Calculated properties

1. PtNO2F6 (Cmmm), at 4 GPa: DFT-LDA electronic DOS in a window of about ±0.2 eV centered on the Fermi energy 0.821 states/eV per atom, largest on-site spin moment 0.000 μ_B